Calculated properties

Calculations on Sr2CoRhO6 [C2/m] with HSE06 hybrid DFT yield a max abs(m) in Co atomic spheres of 3.01 Bohr magnetons, a max abs(m) in Rh atomic spheres of 1.06 Bohr magnetons and a max abs(m) in O atomic spheres of 0.25 Bohr magnetons.
With HSE06 hybrid DFT, we obtain for Ni(PF$_6$)$_2$ [P$\bar{1}$, no. 2] a max abs(m) in Ni atomic spheres of 1.78 Bohr magnetons.
Calculations on IrFr2Cl6 [Fm-3m, no. 225] with HSE06 hybrid DFT yield a max abs(m) in Ir atomic spheres of 0.61 Bohr magnetons.
Calculations on CrTiTaO$_6$ [P$\bar{3}$1c, no. 163] with HSE06 hybrid DFT yield a max abs(m) in Cr atomic spheres of 2.52 Bohr magnetons.
With HSE06 hybrid DFT, we obtain for HgCoPu2O8 [Cmmm] a max abs(m) in Co atomic spheres of 2.55 Bohr magnetons, a max abs(m) in Pu atomic spheres of 1.94 Bohr magnetons and a max abs(m) in O atomic spheres of 0.13 Bohr magnetons.
With HSE06 hybrid DFT, we obtain for RbMnO$_2$ [P$\bar{1}$, no. 2] a max abs(m) in Mn atomic spheres of 3.24 Bohr magnetons.
Calculations on manganese selenate [Pmn2$_1$, no. 31] with HSE06 hybrid DFT yield a max abs(m) in Mn atomic spheres of 4.27 Bohr magnetons. In the lab, MnSeO4 (CuSO4 type, Pnma) shows an ordered moment of 5 μB (for Mn, neutron diffraction).
Calculations on Ba$_2$LaFe$_3$O$_8$ [P4/mmm, no. 123] with HSE06 hybrid DFT yield a max abs(m) in Fe atomic spheres of 3.94 Bohr magnetons and a max abs(m) in O atomic spheres of 0.19 Bohr magnetons.